First-principles data

DFT (PBE) run on CuGaAsBr(11-20) slab in No. 160, t_film = 4.1 Å finished: surface energy γ = 0.25 J m⁻²
vdW-DF2 run on Ge2Si(100) slab in No. 119, film thickness: 8.0 Å, termination: H (remark: doubtful: it includes the strain energy of another functional's geometry) finished: excess energy per unit surface area vs. the bulk and free H2 molecules = 0.205 J m⁻²
DFT (PBEsol) run on NiFe, (101) film, about 10 Å thick ({111} on the underlying cubic axes), with Mn for the outermost Fe finished: work function φ = 4.89 eV
DFT (PBEsol) run on MgZn3O4 in No. 6 finished: lattice constant a = 5.186 angstrom, lattice parameter b = 3.252 angstrom, lattice constant c = 5.603 angstrom
WC run on SrCaSbI in P4/mmm, (110) surface, 13.2 Å film finished: calculated energy gap = 0.32 eV
DFT (PBE) run on BaSrRu2O6 in No. 38, neutral Ru interstitial (Ru_i), 30-atom supercell, referenced to the pure elements (remark: doubtful: it includes the strain energy of another functional's geometry) finished: formation energy = 3.63 eV
DFT (PBE) run on Ti3W3Al2C4 in No. 164, neutral Ti vacancy (VTi) (6-fold site), 48 atoms per supercell finished: density of states within about 0.4 eV of the Fermi energy = 0.401 states/eV per atom
DFT (r2SCAN) run on Al7InP3As2Sb3 in No. 6 finished: D_calc = 3.807 g/cm^3, average nearest-neighbour interatomic distance = 2.452 angstrom, lattice constant a = 7.143 angstrom, lattice parameter b = 8.239 angstrom, lattice constant c = 7.154 angstrom, β (conventional cell) = 109.2 deg
DFT (PBEsol) run on VTiSi2(010) slab in No. 65, t_film = 8.4 Å (remark: doubtful: the k-mesh, or the interpolation on it, may be too coarse) finished: density of states within about 0.2 eV of the Fermi energy = 0.792 states/eV per atom
PBE+D3(BJ) run on 4H-SnS2 in P63mc, sheet, 2 layers finished: cleavage energy E_cl = 0.33 J m⁻²
EAM (force field) run on Fe2PtNi9 in P4/mmm finished: second-order elastic constant C44 = 116.5 GPa, Poisson's ratio from the Hill-averaged bulk and shear moduli = 0.323
PET-OMat-S (machine-learned potential) run on Pd3IrPt2Ge3 in No. 6 finished: mean atomic volume = 15.6 Å3/atom